First-principles data

[B2GP-PLYP-D3(BJ)//ωB97X-D3(BJ)] the gas-phase ion-pair formation e⁻ + NbCl5(AsH3) → NbCl5⁻ + AsH3⁺ + e⁻ (remark: not checked against measurements): thermodynamic threshold (T = 0 K) = 7.17 eV
[PW6B95-D3(BJ)//ωB97X-D3(BJ)] the gas-phase ligand exchange TaBr5 + SiCl4 → TaBr4Cl + SiBrCl3 (remark: not checked against measurements): enthalpy of activation at 298 K (singlet pathway, from separated reactants) = 80.5 kJ mol⁻¹
[r2SCAN+rVV10] hydroxylated α-Al2O3(0001), with 15.3 bridging OH per nm², band of the rock of CH3 bonded to Si (mixed with the bend of OH bonded to two Al; the 2nd highest in wavenumber of 3 such; 2 modes per cell) at the reacting site after the step O-H* + SiMe3Cl → O-SiMe3* + HCl, 1.4 nm² cell (remark: such values missed their lab check in r2SCAN+rVV10; the product may have lower forms): position of the band's lowest-lying mode in the harmonic approximation = 762 cm-1, harmonic wavenumber of the highest mode in the band = 766 cm-1
[CCSD(T)//ωB97M-V] gas-phase reaction TiH4 + H2S → TiH3(SH) + H2 (remark: not checked against measurements; the reactants first form a complex; a lower saddle may have been missed; the barrier from the reactants' complex may be much higher): ΔH^‡ at 298 K for one step, referenced to isolated reactants = -36.1 kJ mol⁻¹
[ωB97M-V//ωB97X-D3(BJ)] the gas-phase dissociation Sn(OMe)⁺ → Sn⁺ + OCH3 (remark: not checked against measurements): D(0 K) = 3.71 eV
[r2SCAN+rVV10] tetragonal (P42/nmc) HfO2 with Nd on 6.25% of the cation sites and compensating vacancies on 1.56% of the O sites, clamped to the polar phase's (111) plane at 0% biaxial strain, in its own lowest orientation, one quasi-random Hf30Nd2O63 cell (remark: this method missed its lab check; the tetragonal cell is distorted, and is tetragonal only on average): one third of the trace of the static dielectric tensor at fixed strain = 33.2, static permittivity normal to the film at fixed strain, with its fourfold axis at about 55° to the film's normal = 35.0, smallest principal component of the clamped static dielectric tensor = 22.6, median principal value of the static relative permittivity tensor, constant strain = 31.4, largest principal low-frequency dielectric constant, clamped (fixed strain) = 45.6
[r²SCAN] Ta at the coincidence interface of Ru(0001) with Al-terminated α-Al2O3(0001), A = 0.76 nm² per solute, coincidence lattice of 3:1 surface meshes, azimuthal rotation 30°, Al2O3 strained by -1.6% and -1.6% (remark: this method missed its lab check; an idealized interface, with no sites tried inside the Al2O3; the cell's two interfaces act on each other across the thin layer; a lower structure may exist; a lower, rearranged form isn't counted): Rice-Wang ΔW_sep per solute, solute retained on the cleaved Ru surface (< 0 embrittling) = 0.05 eV, W_sep(segregated) − W_sep(clean), solute on the Ru free surface = 0.01 J m-2
[RPBE] SiC in P6_3mc, 4H phase, sheared along [-12-10] on (10-11), remaining stresses zero (remark: the same calculation in r2SCAN missed its lab check): ideal shear strength (ISS) taken as the first peak in true stress = 35.0 GPa
[ωB97M(2)//PBE0-D3(BJ)] gas-phase reaction LuEt3 → LuEt2 + Et (remark: not checked against measurements): BDE at 298 K = 269.2 kJ mol⁻¹
[r²SCAN] La2BiN in P4/nmm, r2SCAN structure (remark: without dispersion, so weakly bound layers or chains may lie too far apart; its Fermi surface is small, so slight doping could change this greatly; it has a gap, or nearly one, in some functional, so may be no metal): average Fermi velocity = 2.58 ×10⁵ m/s
[ωB97M-V//ωB97X-D3(BJ)] gaseous SnCl4(PH3), name: tetrachloro(phosphine)tin: E(anion, optimized) − E(anion, neutral geometry) = -1.20 eV
[RPBE] C in Fd-3m, tensile axis ∥ [210], all other σ_ij = 0 (remark: past the first instability in r2SCAN): true tensile stress σ at ε = 20% = 117.0 GPa, true tensile stress σ at ε = 22.5% = 119.2 GPa, true tensile stress σ at ε = 25% = 118.9 GPa, true tensile stress σ at ε = 27.5% = 116.2 GPa
[CCSD(T)//ωB97X-D3(BJ)] gas-phase conversion of GaF3 to Ga(NH2NH)F2 via protonolysis by N2H4 with release of HF: 298 K reaction enthalpy = 25.8 kJ mol⁻¹
[r2SCAN+rVV10//rev-vdW-DF2] C2H2(ads) → CHC(ads) + H(ads) on Ti5Si3(0001) with mixed Si/Ti termination (remark: not checked against measurements; run without spin, with rev-vdW-DF2's change with spin added; the program warned about an electronic state): reaction energy with each species adsorbed separately = -0.68 eV
[r2SCAN-D4//ωB97X-D3(BJ)] gas-phase dissociative electron attachment e⁻ + tBuNHNH2 → (CH3)3CNNH2 + H⁻, parent molecule: tert-butylhydrazine (remark: not checked against measurements): thermodynamic threshold (T = 0 K) = 2.46 eV
[rev-vdW-DF2] α-SiO2(0001) (quartz) bearing 9.7 geminal Si-OH groups per nm², ordered monolayer of the aminosilane C16H34F3NSi (O-H* + R-SiMe2(NMe2) → O-SiMe2R* + HNMe2, R = 12,12,12-trifluorododecyl), 2-molecule cell, 1.95 molecules/nm² (remark: this kind of calculation missed its lab check; such tilts were far too large): mean θ_tilt (tail axis to surface normal) = 68.5 degrees
[binary-encounter-Bethe (BEB) theory on Hartree-Fock orbitals with an ωB97M-V threshold] gaseous InF(OH)2, name: fluorodihydroxoindium (remark: not checked against measurements): total cross section for ionization by electron impact at 100 eV = 7.94 Å², total cross section for ionization by electron impact at 200 eV = 7.18 Å², total cross section for ionization by electron impact at 500 eV = 4.72 Å², total cross section for ionization by electron impact at 1000 eV = 3.01 Å²
[RPBE//rev-vdW-DF2] bond scission in SiH3Cl* yielding SiH3* + Cl* on TiSi2(111) (Strukturbericht C54, Si-terminated, 8.8 preadsorbed Si* per nm²), surface cell area 1.36 nm² (remark: not checked against measurements): reaction energy with each species adsorbed separately = -0.47 eV
[r2SCAN+rVV10] Hf0.5Zr0.5O2 in the tetragonal P42/nmc structure with Mg replacing 3.12% of the cations, charge-balanced by vacancies on 1.56% of the O sites, epitaxial constraint: polar phase (001), biaxial strain -3%, orientation of lowest energy for this phase, 1 SQS, Zr16Hf15MgO63 (remark: this method missed its lab check): one third of the trace of the static dielectric tensor at fixed strain = 42.5, total (electronic + ionic) out-of-plane dielectric constant at fixed strain, with the fourfold axis normal to the film = 18.0, smallest principal component of the clamped static dielectric tensor = 18.0, median principal value of the static relative permittivity tensor, constant strain = 48.4, largest principal low-frequency dielectric constant, clamped (fixed strain) = 61.2
[optB86b-vdW on r2SCAN geometries] intermetallic TiAl3 in I4/mmm, Cu dopant on an Al site, lowest of the nonequivalent sites, elemental-reference or zero-vacancy-energy bounds for the rich limits, equilibrium with other compounds disregarded (remark: not checked against measurements): solution energy of Cu under Ti-rich conditions, relative to bulk Cu = 0.18 eV, solution energy of Cu under Al-rich conditions, relative to bulk Cu = 0.72 eV
[RPBE on rescaled rev-vdW-DF2 geometries] Mo in place of one W atom 1.2 Å below the Si-terminated tetragonal WSi2(112) surface (remark: the same calculation in rev-vdW-DF2 missed its lab check on pure metals): substitution energy of Mo for W relative to bulk Mo and bulk W = -0.50 eV, ΔE_seg (this site minus the equivalent site at 5.1 Å depth) = -0.02 eV
[LAK] sodium gold germanide (NaAuGe) in Imm2, r2SCAN-relaxed structure, a < b < c: areal ballistic conductance for transport normal to the (001) plane = 0.386 ×10¹⁵ S/m², areal ballistic conductance for transport normal to the (100) plane = 0.507 ×10¹⁵ S/m², areal ballistic conductance for transport normal to the (010) plane = 0.271 ×10¹⁵ S/m², areal ballistic conductance for transport normal to the (110) plane = 0.448 ×10¹⁵ S/m², areal ballistic conductance for transport normal to the (101) plane = 0.485 ×10¹⁵ S/m², areal ballistic conductance for transport normal to the (011) plane = 0.341 ×10¹⁵ S/m²
[scalar-relativistic r2SCAN] isolated He⁰–Lu⁰ atom pair, lowest state found, φ defined by V(r) = (Z_1Z_2e²/4πε_0r)φ(r) (remark: not checked against measurements): screening function Φ(R = 0.35 Å) = 0.111, screening function Φ(R = 0.4 Å) = 0.0896, screening function Φ(R = 0.45 Å) = 0.0727, screening function Φ(R = 0.5 Å) = 0.0593, screening function Φ(R = 0.6 Å) = 0.0401, screening function Φ(R = 0.7 Å) = 0.0281
[r2SCAN + Boltzmann transport with a constant mean free path] intermetallic BaTl2 in P6_3/mmc, geometry optimized at the r²SCAN level (remark: not checked against measurements): transverse Lorentz-force magnetoresistance Δρ/ρ (mean over three axes, B × MFP = 100 T nm) = 6.4 %, transverse Lorentz-force magnetoresistance Δρ/ρ (mean over three axes, B × MFP = 1000 T nm) = 140 %, longitudinal orbital magnetoresistance Δρ/ρ at Bℓ = 100 T nm, averaged over three axes = 2.2 %, longitudinal orbital magnetoresistance Δρ/ρ at Bℓ = 1000 T nm, averaged over three axes = 22 %
[DD-PBE0 on HSE06 geometries] beta-Si3N4 in P6_3/m, C dopant on a N site next to an O interstitial defect, charge 0, spin 1/2, on the N site with 3 Si at a mean 1.74 Å, about Cs symmetry, nucleus: N with 3 Si at 1.72 to 1.75 Å, 2.61 Å from the atom with the most spin, mean of 2 alike: isotropic hyperfine parameter A_iso of ¹⁴N = -0.83 MHz, ¹⁴N dipolar HFCC A_dip (A∥ = A_iso + 2A_dip) = 0.43 MHz, ¹⁴N quadrupole coupling constant e²qQ/h = -2.54 MHz, Voronoi spin population of the atom = 0.005 electrons
[optB88-vdW//rev-vdW-DF2] PF2 adsorbed on Si-terminated tetragonal MoSi2(112) (remark: the same calculation in rev-vdW-DF2 missed its lab check): formation energy (gas-phase references: HF, PH3, H2) = -1.44 eV
[r²SCAN] wurtzite GaN, Al dopant on a Ga site next to a N interstitial, charge -1, C1 symmetry, local vibrational mode: the 6th highest of 8, in a phonon gap (remark: its lab check passed, but had no case like this): ν_harm(¹⁵N) − ν_harm(¹⁴N) for isotopic substitution of the defect N = -3.6 cm-1, harmonic isotopic shift on substituting ¹⁵N for ¹⁴N at a site 1.49 Å from the defect's N = -3.4 cm-1
[r²SCAN] the Cu adatom on fcc Cu(210), in a larger cell of 180 sites, ideal cut (remark: this method missed its lab check; this ideal face wouldn't be stable in equilibrium): diffusion barrier E_m along [001] = 0.73 eV, migration energy perpendicular to [001] = 0.88 eV
[LDA] vacancy-compensated Sc-doped Pca2₁ ZrO2, Sc on 6.25% of cation sites and vacancies on 1.56% of O sites, ε = +1% (biaxial), (001) film, Zr30Sc2O63 SQS supercell, uniform P reversal, spacer and polar layers trading places (remark: not checked against measurements): relative energy of the reversed state (initial state = 0, dopants not redistributed) = 11.4 meV per formula unit, P_s = ΔP/2 along the c axis = 49.1 μC cm⁻²
[TASK on r2SCAN geometries] ZnO (P63mc) at a doping level of 1.2×10²¹ cm⁻³ (2.78% substitution of Zn by Sc), periodic neutral impurities, r2SCAN lattice of the undoped host, spin-orbit coupling neglected (remark: not checked against measurements): band velocity at the Fermi surface normalized to the undoped band's (corrected for the dopant array's band folding) = 0.99, fraction of spectral weight remaining in the unfolded band at the Fermi surface (FS) = 98 %, Sc-projected weight of the band at E_F = 1.0 %, fraction of the band on the replaced host atom prior to doping, at the Fermi surface = 1.2 %
[transition-state theory on r2SCAN+rVV10] a single Ir adatom at an A step (with a square microfacet), with Sn in every second site of its edge, of Ir(111) (remark: this method missed its lab check on barriers; the adatom is metastable, as it's lower once it enters or rearranges the surface; the added element's arrangement is assumed; the prefactor is assumed, and may be tenfold off; only a scale, as the barrier is under 3 kT): interlayer mass-transport rate per path, exchange mechanism, downward, at 25 °C = 1.3e+11 s⁻¹, interlayer mass-transport rate per path, exchange mechanism, downward, at 100 °C = 2.3e+11 s⁻¹, interlayer mass-transport rate per path, exchange mechanism, downward, at 250 °C = 4.4e+11 s⁻¹, interlayer mass-transport rate per path, exchange mechanism, downward, at 400 °C = 6.4e+11 s⁻¹
[HSE06 on r2SCAN geometries] InGaZnO4 (amorphous, low density, 5.53 g/cm³), O atom (bonded to 1 In and 3 Zn at 1.92 to 2.15 Å), undefected host, quenched structure no. 7 (remark: such values missed their lab check; a learned potential made the glass): C_Q(¹⁷O) = -2.05 MHz